Simulation summary

At the r2SCAN on HSE06 geometries level, the tungsten–lanthanum complex (W_Hf–La_Hf) in monoclinic hafnium dioxide (charge 0, spin 1/2, about C1 symmetry, nucleus: O with 1 W at 1.94 Å and 2 Hf at 2.16 to 2.17 Å, 1.94 Å from the atom with the most spin) shows a ¹⁷O quadrupolar coupling constant CQ of -2.66 MHz and a net unpaired spin inside the atomic Voronoi polyhedron of 0.035 electrons.
According to DD-PBE0 on HSE06 geometries, the yttrium–yttrium complex (Y_Al–Y_Al) in α-aluminium oxide (space group R-3c) (charge -1, spin 1/2, about C1 symmetry, nucleus: O with 3 Al at 1.79 to 1.97 Å and 1 Y at 2.11 Å, 3.25 Å from the atom with the most spin) (remark: the sign means little, as η is near 1) has a ¹⁷O quadrupolar coupling constant CQ of -3.18 MHz.
According to r2SCAN on HSE06 geometries, a manganese atom occupying a hafnium lattice site in hafnium orthosilicate (space group I4_1/amd) (charge -1, spin 2, about C2v symmetry, nucleus: O with 1 Si at 1.63 Å, 1 Mn at 2.10 Å and 1 Hf at 2.21 Å, 2.1 Å from the atom with the most spin, mean of 2 alike) (remark: the sign means little, as η is near 1) has a ¹⁷O quadrupolar coupling constant CQ of 3.37 MHz.
According to r2SCAN on HSE06 geometries, the tungsten–nitrogen complex (W_Hf–N_O) in ordered Hf0.5Zr0.5O2 (space group Pc) (polar orthorhombic phase, Hf and Zr in alternate (001) planes, charge 0, spin 1/2, on the O site with 2 Hf and 1 Zr at a mean 2.11 Å, about C1 symmetry, nucleus: O with 1 W at 1.99 Å and 2 Zr at 2.06 to 2.20 Å, 1.99 Å from the atom with the most spin) has a ¹⁷O quadrupolar coupling constant CQ of -3.15 MHz and a net unpaired spin inside the atomic Voronoi polyhedron of 0.055 electrons.